Computed values

- tetragonal In (I4/mmm, No. 139), substitutional Cd dopant (CdIn), substitution level 1/27: DFT (LDA) D(E) averaged from about 0.4 eV below to about 0.4 eV above E$_F$ 0.445 states/eV per atom
- monoclinic ZrTi$_2$N$_3$ (P2/m, No. 10), neutral Ti monovacancy (VTi) (site 3 of 3), 24-atom host supercell: DFT-PBEsol D(E) averaged from about 0.4 eV below to about 0.4 eV above E$_F$ 0.354 states/eV per atom
- CuZnO2 (P3m1): AM05 D(E) averaged from about 0.4 eV below to about 0.4 eV above E$_F$ 0.707 states/eV per atom
- orthorhombic TaWMo$_2$S$_8$ (Pmm2, No. 25), neutral Mo monovacancy (VMo) (site 2 of 2), 24-atom host supercell: PBE+D3(BJ) D(E) averaged from about 0.4 eV below to about 0.4 eV above E$_F$ 0.589 states/eV per atom
- ZrTe2 (P-3m1), Br substituting for Te, under -0.75% of biaxial strain in the (0001) plane, 25% Br: DFT-PBEsol D(E) averaged from about 0.4 eV below to about 0.4 eV above E$_F$ 0.479 states/eV per atom
- SSeSn₂Te₂ (P3m1), iodine at the tellurium position (site 2 of 2), site fraction 1/8: DFT (LDA) D(E) averaged from about 0.4 eV below to about 0.4 eV above E$_F$ 0.366 states/eV per atom
- rhombohedral In$_2$TeP (R-3m, No. 166), Se at the P position (SeP), substitution level 1/7: DFT-PBE D(E) averaged from about 0.4 eV below to about 0.4 eV above E$_F$ 0.254 states/eV per atom
- monoclinic ordered Zr$_{0.5}$Ti$_{0.5}$Si (P2$_1$/m, No. 11): DFT (LDA) D(E) averaged from about 0.4 eV below to about 0.4 eV above E$_F$ 0.392 states/eV per atom
- MnP-type PdSi, neutral Si monovacancy (VSi), 32-atom host supercell: DFT-r2SCAN D(E) averaged from about 0.4 eV below to about 0.4 eV above E$_F$ 0.241 states/eV per atom
- WIrO6 (P4/mmm): DFT-PBE D(E) averaged from about 0.4 eV below to about 0.4 eV above E$_F$ 0.425 states/eV per atom
- tetragonal Pt$_5$ZnP (P4/mmm, No. 123), neutral native Pt interstitial (Pt$_\text{i}$), 28-atom host supercell: DFT-PBEsol D(E) averaged from about 0.4 eV below to about 0.4 eV above E$_F$ 0.471 states/eV per atom
- hexagonal Nb$_5$MoN$_6$ (P-6m2, No. 187), Bi at the Nb position (BiNb) (site 3 of 3), doped with 5% bismuth: DFT (LDA) D(E) averaged from about 0.4 eV below to about 0.4 eV above E$_F$ 0.302 states/eV per atom
- orthorhombic Mo$_2$Si$_3$C$_5$ (Imm2, No. 44): DFT-PBEsol D(E) averaged from about 0.4 eV below to about 0.4 eV above E$_F$ 0.407 states/eV per atom
- trigonal ScFeGe (P31m, No. 157), Cr at the Fe position (CrFe), substitution level 1/9: DFT-r2SCAN D(E) averaged from about 0.4 eV below to about 0.4 eV above E$_F$ 0.528 states/eV per atom, spin polarization ratio near the Fermi energy -23.34 %, total magnetization of the cell 23.14 μ_B, largest local spin magnetic moment μ$_{spin}$ 2.903 μ_B
- rhombohedral Al$_2$Bi$_2$Te$_3$ (R-3m, No. 166), Se at the Te position (SeTe) (3-fold site), substitution level 1/12: DFT (LDA) D(E) averaged from about 0.4 eV below to about 0.4 eV above E$_F$ 0.268 states/eV per atom
- cubic W (Im-3m, No. 229), neutral single vacancy (VW), 32-atom host supercell: DFT-r2SCAN D(E) averaged from about 0.4 eV below to about 0.4 eV above E$_F$ 0.430 states/eV per atom